Calculations on Tc on Hf's site in monoclinic HfO2 (P21/c) (net spin 0 μB at charge +3 and 1 μB at charge +2) with DD-r2SCAN (remark: such values missed their lab check) yield a vertical emission energy if radiative (electron capture at charge +3) of 4.94 eV. With r²SCAN, we obtain for a potassium substitutional on gallium (K$_{Ga}$) in wurtzite gallium mononitride (spin magnetic moments of 2 and 1 μB in charge states 0 and -1, respectively) (remark: the spin is unsure; such energies were too low in their lab check) a vertical emission energy if radiative (electron capture at charge 0) of 1.30 eV, a vertical photoionization energy (electron release from charge -1) of 1.97 eV, a vertical emission energy if radiative (hole capture at charge -1) of 0.40 eV and a vertical photoionization energy (hole release from charge 0) of 1.06 eV. Calculations on interstitial H next to interstitial O in α-quartz SiO2 (P3221) (net spin 1 μB at charge 0 and 0 μB at charge -1, in a metastable form at charge -1) with HSE06 (remark: such energies were too low in their lab check) yield a vertical emission energy if radiative (electron capture at charge 0) of 2.59 eV, a vertical photoionization energy (electron release from charge -1) of 6.65 eV, a vertical emission energy if radiative (hole capture at charge -1) of 1.17 eV and a vertical photoionization energy (hole release from charge 0) of 5.24 eV. Calculations on a molybdenum substitutional on silicon (Mo$_{Si}$) in 4H-carborundum (at the k site of Si, total magnetic moment 1 μ_B for q = +1 and 2 μ_B for q = 0) with HISS (remark: such values missed their lab check) yield a vertical emission energy if radiative (electron capture at charge +1) of 2.01 eV, a vertical photoionization energy (electron release from charge 0) of 2.75 eV, a vertical emission energy if radiative (hole capture at charge 0) of 0.93 eV and a vertical photoionization energy (hole release from charge +1) of 1.67 eV. With HISS, we obtain for C on Si's site next to interstitial H in beta-Si3N4 (P63/m) (net spin 1 μB at charge 0 and 0 μB at charge -1, in a metastable form at charge -1) (remark: one charge is never the lowest (negative U); it has rearranged away from the named sites; such values missed their lab check) a vertical emission energy if radiative (electron capture at charge 0) of 0.70 eV, a vertical photoionization energy (electron release from charge -1) of 3.49 eV, a vertical emission energy if radiative (hole capture at charge -1) of 3.13 eV and a vertical photoionization energy (hole release from charge 0) of 5.92 eV. Calculations on a gallium substitutional on hafnium (Ga$_{Hf}$) in hafnium zirconate (Pc, no. 7) (spin magnetic moments of 2 and 1 μB in charge states +1 and 0, respectively, metastable in charge state 0) with DD-r2SCAN (remark: the same atoms are lower as another defect; such values missed their lab check) yield a vertical emission energy if radiative (electron capture at charge +1) of 3.95 eV. With r²SCAN, we obtain for a platinum substitutional on silicon (Pt$_{Si}$) in zinc blende SiGe (F$\bar{4}$3m, no. 216) (ordered compound, not a random alloy, M$_{tot}$(q = 0) = 2 μB, M$_{tot}$(q = -1) = 1 μB) (remark: the same atoms are lower as another defect; the spin is unsure; a lower electronic state was found; such energies were too low in their lab check) a vertical emission energy if radiative (electron capture at charge 0) of 0.17 eV, a vertical photoionization energy (electron release from charge -1) of 0.39 eV, a vertical emission energy if radiative (hole capture at charge -1) of 0.39 eV and a vertical photoionization energy (hole release from charge 0) of 0.60 eV. With HISS, we obtain for a zinc-on-indium antisite defect (Zn$_{In}$) in indium gallium zinc oxide (P2/m, no. 10) (cations ordered, In site, first shell of 6 O with mean distance 2.19 Å, m$_{tot}$ = 1 μB at q = 0 and 0 μB at q = -1, metastable (not lowest-energy) state at q = -1) (remark: such values missed their lab check) a vertical emission energy if radiative (electron capture at charge 0) of 1.64 eV, a vertical photoionization energy (electron release from charge -1) of 3.99 eV, a vertical emission energy if radiative (hole capture at charge -1) of 0.05 eV and a vertical photoionization energy (hole release from charge 0) of 2.41 eV. With HISS, we obtain for a tellurium substitutional on oxygen (Te$_{O}$) in beta-gallium sesquioxide (O site with 3 Ga ligands, mean bond length 1.91 Å, net spin moment 1 μB when the charge is +1 and 0 μB when it is 0) (remark: one charge is never the lowest (negative U); such values missed their lab check) a vertical emission energy if radiative (electron capture at charge +1) of 1.64 eV and a vertical photoionization energy (electron release from charge 0) of 3.80 eV. With DD-r2SCAN, we obtain for an aluminum substitutional on indium (Al$_{In}$) in bixbyite diindium trioxide (Ia$\bar{3}$, no. 206) (In sublattice position coordinated by 6 O atoms, mean separation 2.19 Å, total spin magnetization 1 μB (charge state +1), 0 μB (charge state 0), metastable state of the 0 defect) (remark: such values missed their lab check) a vertical emission energy if radiative (electron capture at charge +1) of 0.92 eV. Calculations on Cr on Si's site in diamond cubic Si (Fd-3m) (net spin 2 μB at charge 0 and 3 μB at charge -1) with HSE06 (remark: may be a broken-symmetry spin state; such energies were too low in their lab check) yield a vertical emission energy if radiative (electron capture at charge 0) of 0.12 eV, a vertical photoionization energy (electron release from charge -1) of 0.42 eV, a vertical emission energy if radiative (hole capture at charge -1) of 0.72 eV and a vertical photoionization energy (hole release from charge 0) of 1.02 eV. With HISS, we obtain for an yttrium substitutional on aluminum (Y$_{Al}$) in α-aluminum(III) oxide (spin magnetic moments of 1 and 0 μB in charge states +1 and 0, respectively) (remark: such values missed their lab check) a vertical emission energy if radiative (electron capture at charge +1) of 6.66 eV and a vertical photoionization energy (hole release from charge +1) of 2.78 eV.